With r²SCAN, we obtain for Mo at the Σ3 (111)[1-10] symmetric tilt grain boundary in fcc Cu (substituting for Cu on the boundary plane, one solute atom per 0.66 nm²) (remark: this method missed its lab check) a segregation energy ΔE_seg from a bulk Cu substitutional site (negative if bound) of 0.04 eV.